First-principles data

According to r2SCAN+rVV10, Mg8O9H2 (No. 166) has a modulus of rigidity of 98 GPa and a Young's modulus of elasticity of 233 GPa.
According to PBE, PtTi3B4 (No. 187) has a modulus of rigidity of 126 GPa and a Young's modulus of elasticity of 317 GPa.
At the r2SCAN level, CuZrSiP (No. 129) shows a modulus of rigidity of 96.4 GPa and a Young's modulus of elasticity of 237 GPa.
At the r2SCAN level, Ni2MgSi2 (No. 139) shows a modulus of rigidity of 30.5 GPa and a Young's modulus of elasticity of 85 GPa.
At the PBE level, NaGaH4 (sodium gallium hydride) (No. 63) shows a modulus of rigidity of 7.3 GPa and a Young's modulus of elasticity of 18 GPa.
At the r2SCAN level, ZnBa2As2 (No. 72) shows a modulus of rigidity of 21.7 GPa and a Young's modulus of elasticity of 55 GPa.
At the r2SCAN+rVV10 level, PdLi2F6 (No. 162) shows a modulus of rigidity of 16 GPa and a Young's modulus of elasticity of 40 GPa.
According to r2SCAN+rVV10, NbAl2RbO6 (No. 162) has a modulus of rigidity of 29 GPa and a Young's modulus of elasticity of 76 GPa.
At the r2SCAN level, PbInPt4La2 (No. 164) shows a modulus of rigidity of 31 GPa and a Young's modulus of elasticity of 84 GPa.
At the r2SCAN+rVV10 level, YTlTe2 (No. 166) shows a modulus of rigidity of 22 GPa and a Young's modulus of elasticity of 55 GPa.
At the r2SCAN level, ZnLi2Ge (No. 216) shows a modulus of rigidity of 49 GPa and a Young's modulus of elasticity of 114 GPa.
At the r2SCAN level, PbBa (No. 63) shows a modulus of rigidity of 15 GPa and a Young's modulus of elasticity of 39 GPa.